Task: estimate the optB86b-vdW result for LiNaAlGaS4 [I-4].
Answer: hole mass (harmonic mean over directions) 0.715 m_e and energy of mixing from LiNaAl2S4 and LiNaGa2S4 in the I-4 structure 1.970 meV/atom

Task: estimate the rVV10 result for Ca2PbI6 [C2/m] (remark: doubtful).
Answer: hole mass (harmonic mean over directions) 0.982 m_e

Task: estimate the r2SCAN result for Be2Ge2PAs3 [C2].
Answer: hole mass (harmonic mean over directions) 0.206 m_e

Task: estimate the PBEsol result for Y3GaAl2N6 [P3m1] (remark: doubtful).
Answer: hole mass (harmonic mean over directions) 2.159 m_e

Task: estimate the r2SCAN result for Cd6S4SeTe [P3m1] (remark: doubtful: the gap is so narrow that the bands may be inverted).
Answer: hole mass (harmonic mean over directions) 0.281 m_e

Q: What does r2SCAN give for ordered AlP0.4Sb0.6 [R3m]?
A: The hole mass (harmonic mean over directions) is 0.257 m_e.

Q: What does r2SCAN give for CsLiMnTe2 [I-4m2] (remark: not the ground state)?
A: The hole mass (harmonic mean over directions) is 0.739 m_e and the largest spin moment on one atom is 4.554 μB.

Q: What does WC give for Na2Li2SrP2 [R-3m] (remark: doubtful)?
A: The hole mass (harmonic mean over directions) is 0.391 m_e.